Calculated properties

Compound & Case & Method & Remark & Segregation energy from a substitutional site in bulk TiSi2 (negative if bound) (most stable site) [eV] \\
\hline
C54 TiSi2 with B substituted on Si sites at the (131) twin boundary & one solute atom per 0.73 nm², Miller indices for the setting with short a, intermediate b and long c & DFT (r2SCAN) & not checked against measurements & -1.08 \\